Simulation summary

ωB97M-V//r2SCAN+rVV10 run on amorphous Al2O3 surface with an OH density of 7.2 nm⁻², reaction O-H* + Si3H8 → O-SiH(SiH3)2* + H2, 1.11 nm² cell (remark: r2SCAN+rVV10 missed its lab check on barriers; a higher saddle may lie on the way; includes a surface proton's move; one patch of a glass that a learned potential made; other bonds change too; the slab has a lower form) finished: activation barrier relative to the adsorbed state = 1.24 eV
RPBE//r2SCAN+rVV10 run on H-terminated Si(111) with one H per top-layer Si atom, etch step (*Si)SiHF2 + HF(g) + H2O(g) → *SiH + H2O(g) + SiHF3(g) (HF breaking the last Si-Si back bond, with H2O as the proton's relay), 1.15 nm² cell (remark: r2SCAN+rVV10 missed its lab check on barriers) finished: Ea from the adsorbed state = 1.22 eV, transition-state energy relative to the separated reactants = 0.98 eV, reverse activation barrier relative to the adsorbed products = 2.28 eV
HSE06-D3(BJ)//r2SCAN+rVV10 with a CCSD(T) cluster correction run on amorphous SiO2 with 4.1 F per nm², etch step (*O)2SiF2 + CHF3(g) → (*O)SiF3 + *OCHF2 (CHF3 breaking the Si-O back bond), at the Si that starts bonded to F at 1.56, F at 1.58, O at 1.60 and O at 1.61 Å, whose 1.61 Å bond breaks, 1.45 nm² cell (remark: r2SCAN+rVV10 missed its lab check on barriers; one patch of a glass that a learned potential made; one site of one small amorphous model; the surface is metastable, as it has a lower form) finished: Ea (from the adsorbed state) = 2.82 eV, transition-state energy relative to the separated reactants = 2.54 eV, reverse barrier height = 2.67 eV, effective activation energy Ea,eff (greatest rise from any state to any later state) = 2.82 eV
optB88-vdW//r2SCAN+rVV10 run on amorphous Si3N4 surface with 4.3 NH2 nm⁻² and 4.3 NH nm⁻², reaction RuCpEt(CO)2 → Ru(C5H5)Et(CO)* + CO (RuCpEt(CO)2 = dicarbonyl(cyclopentadienyl)(ethyl)ruthenium), 1.16 nm² cell (remark: r2SCAN+rVV10 missed its lab check on barriers; an approximate top, which may be no true saddle; its edge-sharing tetrahedra may be unusually reactive; one patch of a glass that a learned potential made; the slab has a lower form) finished: activation barrier relative to the adsorbed state = 2.11 eV, transition-state energy relative to the separated reactants = 1.18 eV
RPBE//r2SCAN+rVV10 run on clean In0.5Ga0.5P(110), reaction AsH3(g) → AsH2* + H* (dissociative adsorption; AsH2 goes to the Ga atom and H to the P atom) at two bonded surface atoms (bare Ga and bare P), 1.36 nm² cell (remark: r2SCAN+rVV10 missed its lab check on barriers; one random arrangement of the alloy) finished: Ea from the adsorbed state = 0.98 eV, transition-state energy relative to the separated reactants = 0.93 eV, activation energy of the reverse reaction = 1.29 eV
RPBE//r2SCAN+rVV10 run on (110) surface of molybdenum carrying 5.4 Cl per nm² on the terrace, etch step *MoOCl3 + *Cl → MoOCl4(g) (the Mo is an adatom, and takes Cl from the terrace), 1.12 nm² cell (remark: not checked against measurements; the saddle may be that of another motion) finished: forward activation energy = 0.65 eV, reverse activation barrier relative to the adsorbed products = -0.03 eV, overall activation energy with desorption included, taken as the largest climb from any state to a later one = 2.96 eV
r2SCAN+rVV10 run on bare Co(0001), reaction hexyne → C6H9* + H* (by C-H scission; hexyne = 3-hexyne), 0.84 nm² cell (remark: this method missed its lab check on barriers) finished: activation barrier relative to the adsorbed state = 0.64 eV, transition-state energy relative to the separated reactants = -2.52 eV
rev-vdW-DF2//r2SCAN+rVV10 run on clean TiN (100) facet, reaction MoCl5 → MoCl4* + Cl* at a full inhibitor layer of thiophene (bound by thiophene → C4H3S* + ½ H2; 3.9 per nm²), less one molecule per cell,, 1.78 nm² cell (remark: not checked against measurements) finished: activation barrier relative to the adsorbed state = 0.40 eV